Computed values

interstitial-type O defect near the boundary of non-crystalline HfO2 on non-crystalline In2O3, distance to interface 1 = 1.4 Å, in a-In2O3, local coordination 2 In + 1 O at q = +2, 4 In at q = -2 / HISS (remark: one site in one model; not converged with the cell's size; the same calculation in HSE06 missed its lab check) / effective correlation energy U_eff at charge state -1 -1.26 eV
hydroxylated α-Al2O3(0001), with 15.3 bridging OH per nm², band of the O-H stretch of hydrogen-bonded OH bonded to three Al (one mode per cell) at the reacting site after the step O-SiMe3* + Al2Me6 → O-Al2Me5* + SiMe4 (earlier: SiMe3(NMe2) binds at O-H and loses NMe2 as HNMe2), 1.4 nm² cell / PBEsol (remark: the product may have lower forms) / mean length of the bonds involved in the stretch 1.017 Å
glassy CaMgSi2O6, one H2O molecule, at one cell's bottleneck, in a ring of 3 Ca, 1 Mg, 2 Si and 6 O atoms, centred 1.14 Å from the nearest atom of the undisturbed glass, closest contact H to O 1.37 Å, at the transition state / r2SCAN+rVV10 (remark: a learned potential made the glass; bonds of the glass change; for the intact gas, which may also react with the glass; a lower path may be missing) / highest harmonic eigenfrequency of the guest with the glass immobilised 3530 1/cm / 2nd highest harmonic normal-mode frequency of the gas species with the glass network fixed 2490 1/cm / 3rd largest harmonic wavenumber of the guest species with the host immobilized 1640 1/cm / 4th highest harmonic vibrational wavenumber of the guest in the rigid glass 1170 1/cm / 5th highest harmonic vibrational wavenumber of the guest in the rigid glass 800 1/cm / 6th highest harmonic vibrational wavenumber of the guest in the rigid glass 560 1/cm
glassy Hf2Si2O5N2, reaction Si-O + HBr → Si-Br + H-O of one molecule with one Si-O bond, scission of one 1.61 Å bond chosen for its low-lying transition state, with 3 O and 1 N around the attacked silicon and 2 Si subtending 176° at the leaving oxygen / r2SCAN+rVV10 (remark: a learned potential made the glass; other bonds change too) / ZPE correction to the energy of the unreacted molecule next to the bond (relative to the free gas and bare glass) 0.06 eV
bare TiN(100), O atom (in C4H10AlO; bonded to C and Al, and to Ti of the surface) of the adsorbed product of the step AlMe2(OiPr) → AlMe(OiPr)* + Me*, coverage 0.86 per nm² / RPBE ΔSCF on r2SCAN+rVV10 geometries (remark: not checked against measurements; the program warned about the relaxation's electronic state; the product may have lower forms; the hole is probably overscreened in this small cell) / core-level O 1s binding-energy shift (relative to O bonded to C and Al in gaseous AlMe2(OiPr), after adding the adsorbate-free surface's work function) -1.69 eV
CH3CCCCH2 adsorbed on Al/Rh-terminated RhAl(110) precovered with 15.8 Al per nm², 1.01 nm² cell / rev-vdW-DF2 (remark: the surface itself rearranges) / adsorbate net charge from Bader charge analysis -1.95 e / adsorbate-induced work function change 0.09 eV / wavenumber of the stiffest harmonic adsorbate mode 3001 1/cm
Bi-substituted h-BN monolayer with an adjacent V_N, Bi on the B sublattice, free-standing / HSE06 (remark: depends on the cell's size; a lower bound, as the guest's own compounds aren't counted; not checked against measurements) / E_f(q = 0), B-rich, μ_Bi = μ(solid Bi) 7.10 eV / E_f(q = 0), N-rich, μ_Bi = μ(solid Bi) 7.10 eV
rutile GeO2, substitutional W on the Ge site, defect charge of +2 / HSE06 / d_W–O (4 nearest O) 1.89 Å / W–O stretching force constant for the 4 nearest O neighbors 13.7 eV/Å² / 5th to 6th shortest W–O interatomic distance 1.92 Å / bond-stretching force constant k between W and its 5th through 6th closest O atoms 9.5 eV/Å²
4H-SiC [P6_3mc], substitutional vanadium on the Si site neighboring a H interstitial, at the h site of Si, total magnetic moment 2 μ_B for q = 0 and 1 μ_B for q = -1, metastable configuration for q = 0 / r2SCAN (remark: a lower electronic state was found; the carrier moves to other atoms on the way, and a lower barrier may exist; one vibration describes it poorly; from an extrapolated curve; such barriers missed their lab check, and real ones can be far lower) / Marcus barrier for hole capture in charge state -1 0.00 eV
amorphous In-Ga-Zn oxide (In:Ga:Zn = 3:2:1), O atom (neighbours Ga at 1.85 Å (which has 4 O), In at 2.19 Å (6 O), In at 2.22 Å (4 O); 3.24 Å from the defect) at an O vacancy (charge 0; the missing O was bonded to 3 In and 1 Zn; nearest metals In at 1.9 Å, Zn at 1.9 Å, In at 2.1 Å, In at 3.2 Å and Zn at 3.5 Å) / LAK ΔSCF on r2SCAN geometries (remark: not checked against measurements; a learned potential made the glass; it may ionize in a larger cell) / XPS chemical shift ΔEb of the O 1s level relative to its mean in the defect-free film -0.65 eV
tetragonal TiPbO3, substitutional Mn on the Ti site / r2SCAN / unpaired-electron count n_unp at a net charge of +1 2 / unpaired-electron count n_unp at a net charge of 0 3 / unpaired-electron count n_unp at a net charge of -1 4 / unpaired-electron count n_unp at a net charge of -2 5 / on-site magnetic moment of Mn in the +1 charge state, integrated over the PAW sphere 2.14 μ_B / on-site magnetic moment of Mn in the 0 charge state, integrated over the PAW sphere 2.71 μ_B
hydroxylated wurtzite ZnO(0001), with 5.6 bridging OH per nm², Cl atom (in Cl5Si2; bonded to Si; one of 5 alike) of reacted Si2Cl6 (split into Cl5Si2 (on O) and Cl (on Zn)), coverage 0.92 per nm² / r2SCAN ΔSCF on r2SCAN+rVV10 geometries (remark: not checked against measurements; the slab has an unscreened polarization field; other products may be lower) / Cl 2p3/2 binding energy minus that of Cl bonded to Si in gaseous Si2Cl6 -2.55 eV / Cl 2p3/2 BE shift, initial-state part (reference: Cl bonded to Si in gas-phase Si2Cl6) -1.64 eV / screening contribution to the Cl 2p3/2 binding energy shift with respect to Cl bound to Si in gaseous Si2Cl6 -0.91 eV
non-crystalline Ga2O3, random atom, without defects / r2SCAN ΔSCF (remark: not checked against measurements; a learned potential made the glass) / O 1s core-level shift (CLS) averaged over the 5 sites with 4 Ga as bonded neighbours and referenced to the mean O binding energy in the defect-free film -0.05 eV
SiO2(101) surface in the α-cristobalite phase with a silanol number of 4.9 OH/nm² (single silanols), etch step (*O)3SiF + HCl(g) + NH3(g) → (*O)2SiClF + *OH + NH3(g) (HCl breaking the Si-O back bond, with NH3 as the proton's relay), in-plane cell area of 1.63 nm² / HSE06-D3(BJ)//r2SCAN+rVV10 with a ωB97M-V cluster correction (remark: r2SCAN+rVV10 missed its lab check on barriers; a higher saddle may lie on the way; a proton is already shared or passed in the adsorbed state; the saddle covers only a later part of the step) / intrinsic activation barrier (referenced to the adsorbed reactants) 2.17 eV
amorphous HfO2 bearing 6.7 OH groups per square nanometer, surface Hf atom (bonded to 6 O, and to F of the adsorbate; 3.3 Å below the adsorbate-free surface's top heavy atom; one of 2 alike) beside intact adsorbed TaF5, at a coverage of 0.84/nm² / PBEsol ΔSCF on r2SCAN+rVV10 geometries (remark: its lab check passed, but had no case like this; one small patch, and a learned potential made the glass; less sure for a transition metal in a compound) / Hf 4f7/2 binding energy shift relative to the substrate peak 0.23 eV
amorphous Al3O3N, reaction Al-O + HCl → Al-Cl + H-O of one molecule with one Al-O bond, at one 1.76 Å bond picked as typical, with the attacked Al bonded to 2 O and 2 N, and the leaving O to 3 Al at angles of 93° and 137° to the bond / transition-state theory on r2SCAN+rVV10 (remark: not checked against measurements; a learned potential made the glass; other bonds change too; the search is unsure in glasses with a metal; the attacked bond doesn't fully break; no tunnelling or back reaction) / log10 rate coefficient (s⁻¹, molecule already at the bond, 400 °C) 12.6 / log10 of the number of reactions per bond per second at 400 °C when equilibrated with the gas at 1 bar -22.8 / log10 rate coefficient (s⁻¹, molecule already at the bond, 900 °C) 12.8 / log10 of the number of reactions per bond per second at 900 °C when equilibrated with the gas at 1 bar -10.9
N_O point defect close to the interface of amorphous Al2O3 on amorphous InGaZn4O7, z = 0.3 Å into amorphous Al2O3, with z = 0 at interface 1 / TASK (remark: one site in one model; a metastable level in HSE06; the glass itself may hold the carrier; includes a wider rearrangement of the stack; the same calculation in HSE06 missed its lab check) / Et − Ev (+4/+3), a-InGaZn4O7 0.28 eV / Et − Ev (+1/0), a-InGaZn4O7 0.23 eV / Et − Ev (0/-1), a-InGaZn4O7 0.40 eV
a free-standing (100) film of 8 cation layers cut from tetragonal (P42/nmc) Hf0.5Zr0.5O2, indexed on a 3.6 × 3.6 × 5.2 Å cell, Hf and Zr in alternate planes, with 1 × (O added as a peroxide) on each face per 37 Å² cell / LDA on r2SCAN+rVV10 geometries (remark: not checked against measurements; the bare film is only metastable; it may have no barrier to the lower form; only metastable) / oxygen adsorption energy E_ads per adatom in the peroxo configuration, with respect to the clean film and O2 (exothermic if negative) -0.539 eV
MgO [Fm-3m], interstitial O, net spin 1 μB at charge -1 and 0 μB at charge -2 / DD-r2SCAN (remark: one charge is never the lowest (negative U)) / mass-weighted displacement ΔQ between charge states -1 and -2 4.98 amu^½ Å / maximum displacement of any atom between the q = -1 and q = -2 geometries 0.87 Å
monoclinic ZrO2, substitutional Nb on the Zr site neighboring substitutional Si on the Zr site, charge +1, C1 symmetry, local vibrational mode: the highest of 2, mainly a stretch of O-Si / PBEsol at r2SCAN's lattice (remark: its lab check passed, but had no case like this) / harmonic vibrational frequency 907 1/cm
Sn-doped m-Hf0.5Zr0.5O2 (P21/c), 6.25 cat% Sn, epitaxial constraint: polar phase (111), biaxial strain +2%, orientation of lowest energy for this phase, 1 SQS, Hf15Zr15Sn2O64 / r2SCAN+rVV10 / mass per unit volume 8.208 g/cm3 / effective infrared-active mode frequency 340 1/cm
GaN, layered hexagonal, buckling suppressed by constraint, cation-site dopants Sr (4.17%) and Ti (4.17%), zero pressure, one Ga44Sr2Ti2N48 SQS / r2SCAN+rVV10 / cell volume normalised by the number of cation sites 22.80 Å^3 / axial ratio c/a 1.403
SiO2/4H-SiC(11-20), O atom (bonded to 3 Si at 1.71 to 1.90 Å; 2.3 Å from the defect's centre; 0.5 Å into the 4H-SiC from the interface) at a Si vacancy (charge +2; 2.2 Å into the 4H-SiC from the interface) in a stack / r2SCAN ΔSCF on HSE06 geometries (remark: atoms' shifts narrowly missed their lab check; one small model of the interface; includes a wider rearrangement of the stack; atoms move off their sites) / O 1s chemical shift relative to the same atom in the absence of the defect 2.31 eV
MoCl5* dissociation to MoCl4* + Cl* on Cl/Mo(321) with an initial coverage of 7.2 Cl atoms/nm², A = 1.11 nm² / r2SCAN+rVV10//rev-vdW-DF2 (remark: the same calculation in rev-vdW-DF2 missed its lab check on clean surfaces' barriers; the barrier may be too high, as the path starts above the reactants' lowest state; the layer rearranges into a higher form than its reference, and a lower one may exist; any barrier to entering the layer is left out; no saddle was found on the path) / top of the proposed energy profile, with the gas-phase reactant as the zero of energy -3.01 eV